Simulation summary

| compound | case | theory | remark | trap energy ET − EV for the 0/-1 transition, with respect to the a-ZrO₂ valence band [eV] |
|---|---|---|---|---|
| interstitial-type O defect near the boundary of non-crystalline ZrO₂ on non-crystalline Al₂O₃ | 4.3 Å from interface 1 on the a-ZrO₂ side, q = +2: 1 O + 2 Zr neighbours, q = -2: 3 Zr neighbours | r²SCAN | one site in one model; a metastable level in HSE06; the same calculation in HSE06 missed its lab check | 1.59 |